Calculated properties

## InBr [Fm-3m]
r²SCAN results
density-of-states mass of the electrons: 0.72 mₑ
electron mass in the lightest direction: 0.29 mₑ
electron mass in the heaviest direction: 0.29 mₑ
electrons' distance to the next band at their edge: 2.03 eV
density-of-states mass of the holes: 0.73 mₑ
hole mass in the lightest direction: 0.30 mₑ

## Bi2AgK5 [R-3m, rhombohedral]
r2SCAN+rVV10 results
density-of-states mass of the electrons: 0.16 mₑ
electron mass in the lightest direction: 0.14 mₑ
electron mass in the heaviest direction: 0.18 mₑ
electrons' distance to the next band at their edge: 1.99 eV
density-of-states mass of the holes: 5.94 mₑ
hole mass in the lightest direction: 1.56 mₑ

## GaInS3 [P-3m1, trigonal]
r2SCAN+rVV10 results
density-of-states mass of the electrons: 0.24 mₑ
electron mass in the lightest direction: 0.20 mₑ
electron mass in the heaviest direction: 0.41 mₑ
electrons' distance to the next band at their edge: 0.41 eV
density-of-states mass of the holes: 5.65 mₑ
hole mass in the lightest direction: 1.17 mₑ

## LuAuO2 [P63/mmc]
r²SCAN results
density-of-states mass of the electrons: 0.69 mₑ
electron mass in the lightest direction: 0.38 mₑ
electron mass in the heaviest direction: 0.98 mₑ
electrons' distance to the next band at their edge: 1.04 eV
density-of-states mass of the holes: 5.18 mₑ
hole mass in the lightest direction: 0.65 mₑ